Computed values

r2SCAN+rVV10 shifted to the HSE06 gap gives Rb₂Li₂CeTe₄ (C2/m) a refractive index along the b axis at 589 nm of 3.01, a RI at 589 nm (along c) of 2.90 and a refractive index at 589 nm normal to the bc plane of 3.55.
r2SCAN shifted to the HSE06 gap gives LaYTeO₆ (P3̄1c) a no(589 nm) of 1.91 and a RI at 589 nm (along c) of 1.85.
r2SCAN shifted to the HSE06 gap gives Na₂TiSe₃ (C2/m) a refractive index for 589 nm light polarised at an angle of 9° to the a-axis of 4.20, a refractive index at 589 nm for light polarized nearly perpendicular to the ab plane of 3.53 and a refractive index along the b axis at 589 nm of 4.23.
r2SCAN shifted to the HSE06 gap + spin-orbit coupling predicts that Cs₃BaPb₂Cl₉ (P3̄m1) has a no(589 nm) of 1.84 and a RI at 589 nm (along c) of 1.85.
r2SCAN+rVV10 shifted to the HSE06 gap gives In4SnSe8 (R3m) a no(589 nm) of 3.10 and a RI at 589 nm (along c) of 3.16.
r2SCAN+rVV10 shifted to the HSE06 gap gives Hg₃ZrSe₂Cl₆ (P2₁/c) a n(589 nm) nearly ⊥ bc of 2.22, a principal index of refraction at λ = 589 nm with vibration direction 8° from c of 2.34 and a refractive index along the b axis at 589 nm of 2.35.
r2SCAN+rVV10 shifted to the HSE06 gap gives C7H5NO4 (P-1) a principal index of refraction at λ = 589 nm with vibration direction 44° from c of 1.59, a refractive index for 589 nm light polarised at an angle of 28° to the a-axis of 1.98 and a real part of the refractive index at 589 nm with the electric field 17° off the b axis of 2.02.
r2SCAN+rVV10 shifted to the HSE06 gap gives MgMn3Te4 (P-4m2) a no(589 nm) of 2.63 and a RI at 589 nm (along c) of 2.59.
r2SCAN+U shifted to the HSE06 gap gives Ni₂MnTi₃(PO₄)₆ (R3) a no(589 nm) of 1.93 and a RI at 589 nm (along c) of 1.94.
r2SCAN+U shifted to the HSE06 gap predicts that Mg2V(PO4)(P2O7) (P21/c) has a refractive index for 589 nm light polarised at an angle of 3° to the a-axis of 1.64, a refractive index along the b axis at 589 nm of 1.66 and a refractive index at 589 nm for light polarized nearly perpendicular to the ab plane of 1.69.
r2SCAN+rVV10 shifted to the HSE06 gap gives C₇H₁₀B₂O₅ (P1̄) a refractive index for 589 nm light polarised at an angle of 53° to the a-axis of 1.50, a real part of the refractive index at 589 nm with the electric field 49° off the b axis of 1.81 and a principal index of refraction at λ = 589 nm with vibration direction 35° from c of 1.85.
r2SCAN shifted to the HSE06 gap gives Ba3Lu2O5S (P4/mmm) a no(589 nm) of 2.09 and a RI at 589 nm (along c) of 2.13.
r2SCAN+rVV10 shifted to the HSE06 gap predicts that BaAg₂SiTe₂Se₂ (C2) has a refractive index at 589 nm normal to the bc plane of 2.89, a refractive index along the b axis at 589 nm of 3.12 and a RI at 589 nm (along c) of 3.17.
r2SCAN+rVV10 shifted to the HSE06 gap predicts that BaLaAuSe3 (Cmcm) has an a-axis refractive index at 589 nm of 3.00, a refractive index along the b axis at 589 nm of 2.90 and a RI at 589 nm (along c) of 2.95.
r2SCAN+U shifted to the HSE06 gap predicts that LiTl₃Cr₂Cl₉ (P3̄m1) has a no(589 nm) of 1.87 and a RI at 589 nm (along c) of 1.70.
r2SCAN+rVV10 shifted to the HSE06 gap gives Ba₂AuP (R3̄m) a no(589 nm) of 3.90 and a RI at 589 nm (along c) of 4.03.
r2SCAN shifted to the HSE06 gap gives TlMgGaO4 (R3m) a no(589 nm) of 2.11 and a RI at 589 nm (along c) of 2.07.
r2SCAN+rVV10 shifted to the HSE06 gap predicts that KNa₂Sn₂Cl₇ (Imm2) has an a-axis refractive index at 589 nm of 2.30, a refractive index along the b axis at 589 nm of 2.03 and a RI at 589 nm (along c) of 2.09.
r2SCAN+U shifted to the HSE06 gap predicts that hexagonal K₂CrF₆ has a no(589 nm) of 1.55 and a RI at 589 nm (along c) of 1.54.
r2SCAN+U shifted to the HSE06 gap predicts that Fe₂Ti₃Sn(PO₄)₆ (P1) has a principal index of refraction at λ = 589 nm with vibration direction 35° from c of 1.63, a refractive index for 589 nm light polarised at an angle of 55° to the a-axis of 1.76 and a principal index of refraction at λ = 589 nm with vibration direction 57° from c of 1.77.
r2SCAN+U shifted to the HSE06 gap gives Ca2MnV2O8·2H2O (P-1) a principal index of refraction at λ = 589 nm with vibration direction 14° from c of 1.93, a real part of the refractive index at 589 nm with the electric field 35° off the b axis of 1.95 and a refractive index for 589 nm light polarised at an angle of 14° to the a-axis of 2.00.
r2SCAN shifted to the HSE06 gap gives GdCuOTe (P4/nmm) a no(589 nm) of 2.96 and a RI at 589 nm (along c) of 2.91.
r2SCAN+rVV10 shifted to the HSE06 gap predicts that CuPS₄ (C2/c) has a RI at 589 nm (along c) of 2.61, a refractive index along the b axis at 589 nm of 2.83 and a refractive index at 589 nm normal to the bc plane of 4.01.
r2SCAN+U shifted to the HSE06 gap gives LaFeGe₂O₇ (P2₁/c) a refractive index for 589 nm light polarised at an angle of 56° to the a-axis of 1.90, a principal index of refraction at λ = 589 nm with vibration direction 28° from c of 1.93 and a refractive index along the b axis at 589 nm of 2.00.